formula, case, theory, remark, result
amorphous SiO2 slab with an areal density of 4.1 OH per nm², "etch step (*O)2Si(OH)2 + HF(g) → (*O)2SiF(OH) + H2O(g) (HF replacing OH), initial d(Si–O) = 1.60, 1.63, 1.64, 1.64 Å at one Si site, 1.45 nm² supercell", ωB97M-V//r2SCAN+rVV10 with a CCSD(T) cluster correction, "not checked against measurements; one patch of a glass that a learned potential made; one site of one small amorphous model; the surface is metastable, as it has a lower form", "adsorption energy before reaction (negative if bound) -0.52 eV; reaction energy (from the separated reactants to the separated products) -0.24 eV; reaction energy (from the separated reactants to the adsorbed products, before desorption) -0.38 eV; desorption energy of the gaseous product 0.14 eV"
otherwise H-passivated Si(001)-2×1 surface with rebonded SB steps, "reaction AsH3(g) → AsH2* + H* (dissociative adsorption) at the two atoms of the upper terrace's last dimer (bare Si and bare Si), 4.73 nm² slab cell", RPBE//r2SCAN+rVV10, not checked against measurements, adsorption energy before reaction (negative if bound) -0.26 eV; reaction energy (from the separated reactants to the product) -2.00 eV